| formula | symmetry | system | functional | remark | result |
|---|---|---|---|---|---|
| β-Si3N4 | - | Se incorporated on the N sublattice, charge state +1, at the N site coordinated by 3 Si at 1.73–1.74 Å | r2SCAN | such values missed their lab check; the frozen core may make Si's shifts 10 to 20% too large | initial-state Si 2p core-level binding-energy shift relative to the perfect crystal, averaged over 2 atoms 2.2 Å from the defect center 0.55 eV; ΔEB(Si 2p) w.r.t. perfect bulk (initial-state approx., 1 atom, 2.3 Å from defect center) 1.07 eV; ΔEB(Si 2p) w.r.t. perfect bulk (initial-state approx., 1 atom, 3.1 Å from defect center) 0.63 eV; initial-state Si 2p core-level binding-energy shift relative to the perfect crystal, averaged over 2 atoms 3.3 Å from the defect center 0.60 eV; ΔEB(Si 2p) w.r.t. perfect bulk (initial-state approx., 1 atom, 4.6 Å from defect center) 0.62 eV; initial-state Si 2p core-level binding-energy shift relative to the perfect crystal, averaged over 2 atoms 5.2 Å from the defect center 0.69 eV |
| the reaction MoF5(g) + 13/4 SiH4(g) → MoSi2(s) + 5/4 SiF4(g) + 13/2 H2(g) | - | - | CCSD(T) with measured sublimation enthalpies and rev-vdW-DF2's formation energy of the solid | - | ΔH(298 K) of reaction -9.96 eV |
| ordered Ga0.125Al0.875N | Cm, no. 8 | Na incorporated on the Ga sublattice, atomically ordered alloy, each species in equilibrium with its pure elemental phase | r²SCAN with HSE06 band edges | not checked against measurements | formation energy with the Fermi level at midgap 3.94 eV; favoured charge state with the Fermi energy at the middle of the band gap -2 e |
| solid Si2H6O (SMILES [SiH3]O[SiH3]) | - | molecular crystal, space group P212121, 4 formula units per primitive cell | PBE0-D4//rev-vdW-DF2 | the same calculation in rev-vdW-DF2 missed its lab check on differences between like compounds | vibrationless sublimation energy Δ_subE at 0 K 47.5 kJ mol⁻¹; sublimation enthalpy ΔH_sub at 298 K 41.6 kJ mol⁻¹; D4 dispersion correction to the static sublimation energy 46.3 kJ mol⁻¹ |
| amorphous In-Ga-Zn oxide (In:Ga:Zn = 1:2:1) | - | O atom (neighbours Zn at 1.87 Å (which has 3 O), Ga at 1.88 Å (5 O), Zn at 2.09 Å (4 O), In at 2.36 Å (6 O); 2.41 Å from the defect) at an O vacancy (charge +2; the missing O was bonded to 1 Ga and 3 Zn; nearest metals Zn at 2.2 Å, Zn at 2.4 Å, Ga at 2.7 Å, Zn at 2.9 Å and In at 3.5 Å) | r²SCAN ΔSCF | not checked against measurements; a learned potential made the glass; without the cell's charged background, about 0.2 eV higher per unit of positive charge | XPS chemical shift ΔEb of the O 1s level relative to its mean in the defect-free film -0.12 eV |
| amorphous SiO2 surface with an OH density of 4.1 nm⁻² | - | MoO2Br2 adsorbed, in-plane cell area 1.45 nm², pressure of the gas 10 Pa | transition-state theory on r²SCAN+rVV10 | not checked against measurements; one patch of a glass that a learned potential made; the slab has a lower form | log10 of the fractional coverage of physisorbed or chemisorbed intact molecules in equilibrium with the gas at 250 °C, not counting reactions -6.1 |
| gaseous PdBr | - | name: palladium monobromide | PBE0-D3(BJ)//ωB97X-D3(BJ) | not checked against measurements; includes a large, rough spin-orbit shift | vertical ionization energy 9.23 eV; first adiabatic ionization energy 9.22 eV |
| Al | Fm-3m | under a constant hydrostatic pressure of 8 GPa, in tension along [100], other stresses relaxed, stress and strain counted from the hydrostatic state | PBEsol | - | Cauchy stress at 1% tensile strain 1.08 GPa; Cauchy stress at 2.5% tensile strain 2.68 GPa; Cauchy stress at 5% tensile strain 5.19 GPa; Cauchy stress at 7.5% tensile strain 7.55 GPa; Cauchy stress at 10% tensile strain 9.76 GPa; Cauchy stress at 12.5% tensile strain 11.7 GPa |
| CF3 adsorbed on Si(100)-(2×1), with one Cl on each dimer atom | - | coverage 0.85 per nm², intact | r²SCAN+rVV10 | a bond of the surface opens | net atoms-in-molecules (Bader) charge on the adsorbate -0.74 e; vacuum level shift upon adsorption 0.24 eV; absolute Hirshfeld spin moment of the adsorbate 0.01 Bohr magnetons |
| near-interface O vacancy with Cl incorporated in an amorphous Al2O3/bixbyite In2O3(001) stack | - | 1.2 Å from interface 1 on the amorphous Al2O3 side | r2SCAN | one site in one model; shallow levels aren't counted | thermodynamically stable charge state for all Fermi levels in the gap of bixbyite In2O3 1 e |
| amorphous InGaZnO4 | - | O atom (bonded to 1 In, 1 Ga and 2 Zn; 3.82 Å from the defect) at interstitial H (charge +1; as a hydroxyl; nearest metals Zn at 2.5 Å, Ga at 2.5 Å, In at 2.6 Å, Zn at 2.6 Å and In at 2.9 Å) | LAK on r²SCAN geometries | such values missed their lab check; a learned potential made the glass; includes a lasting rearrangement of the glass | ¹⁷O QCC (C_Q) 4.12 MHz |
| wurtzite InN | - | vacancy on In's site, -3 charge state, 1 × 10²⁰ defects per cm³, excluding scattering by free carriers, isotropic average | HSE06 (partly with r²SCAN force constants) + T-matrix and Boltzmann transport | the same calculation in r2SCAN missed its lab check on dopants that give free carriers; the defect's scattering is probably a little low; a lower structure may have been missed; this charge state may not be the stable one | κL at 200 K 48.0 W/(m·K); κL at 400 K 30.5 W/(m·K); κL at 600 K 23.3 W/(m·K) |
| polar orthorhombic (Pca21) HfO2 with 12.5% Ce on the cation sites, the dopants filling adjacent cation planes in turn, normal to the a axis | - | mechanically free, Hf28Ce4O64 cell, lowest of the unconstrained pathways found for reversing the polarization of 32 formula units | PBEsol | not checked against measurements | polarization switching barrier 55.2 meV per formula unit |
| gaseous AlF | - | - | PBE0-D3(BJ) | - | Al-L bond length (L bound through F) 1.666 Å; intrinsic atomic orbital charge on the central Al 0.62 e; QTAIM charge on the central Al 0.92 e |
| beta-Ga2O3 | - | N incorporated on the O sublattice paired with a missing Ga atom, charge +3, at a 4-fold site of Ga and a 3-fold site of O, C1 but nearly Cs symmetry, local vibrational mode: the highest of 3 | r2SCAN | its lab check passed, but had no case like this; the defect's name may not fit its relaxed structure | ν_harm(¹⁵N) − ν_harm(¹⁴N) for isotopic substitution of the defect N -26.2 cm⁻¹ |
| interstitial hydrogen at the commensurate Ti(0001)/Al3Sc(111) interface | - | 1:4 surface-cell matching with a 0° twist, titanium strained in plane by -1.6% and -1.6%, one interstitial solute per 0.87 nm² at its most stable site | r2SCAN | not checked against measurements; an idealized interface, with no sites tried inside the Ti | segregation energy relative to an interstitial site in bulk Al3Sc (negative = favourable) -1.48 eV |